Computed values

According to HSE06, the (0001) surface of hexagonal CdO (cadmium(II) oxide) [P63/m] (7.4 Å thick film) has an average distance from each atom to its closest neighbor of 2.095 Å, a film thickness (nucleus to nucleus) of 5.611 Å and a minimum interatomic distance of 2.068 Å.

According to r2SCAN, a tetragonal CuIn(100) slab [I4/m] (9.4 Å thick film) has an average distance from each atom to its closest neighbor of 2.588 Å, a film thickness (nucleus to nucleus) of 8.129 Å and a minimum interatomic distance of 2.443 Å.

According to r2SCAN, the (110) surface of RhAsS [P213] (12.2 Å film) has an average distance from each atom to its closest neighbor of 2.325 Å, a film thickness (nucleus to nucleus) of 11.99 Å and a minimum interatomic distance of 2.232 Å.

According to r2SCAN, a monoclinic Pb4SSe2Te(001) slab [C2/m] (7.1 Å thick film) (remark: doubtful: the cell's symmetry or starting geometry may have kept it from a lower structure) has an average distance from each atom to its closest neighbor of 2.834 Å, a film thickness (nucleus to nucleus) of 6.666 Å and a minimum interatomic distance of 2.638 Å.